Calculated properties

Compound & System & Theory & Remark & Result \\
\hline
SiH3Cl adsorbed on Si-terminated MnP-type RhSi(011) (axes b < a < c) precovered with 10.1 F per nm² & 1.58 nm² cell & rev-vdW-DF2 & the surface itself rearranges; the layer rearranges into a lower form than its reference; an adsorbed state may be short-lived; the layer has a lower arrangement that the search missed; may include a further rebuilding of the surface & shortest bond from adsorbate Cl to surface Rh 2.72 Å; Si-H bond length within the adsorbate 1.48 Å; Si-Cl bond length within the adsorbate 2.13 Å \\
amorphous In-Ga-Zn oxide (In:Ga:Zn = 2:1:3) & O atom (bonded to 4 Zn; 3.06 Å from the defect) at an O vacancy (charge 0; the missing O was bonded to 1 Ga and 3 Zn; nearest metals Ga at 1.6 Å, Zn at 1.7 Å, Zn at 1.9 Å, Zn at 2.4 Å and Zn at 3.4 Å) & LAK on r2SCAN geometries & such values missed their lab check; a learned potential made the glass & quadrupole coupling C_Q of ¹⁷O -2.45 MHz \\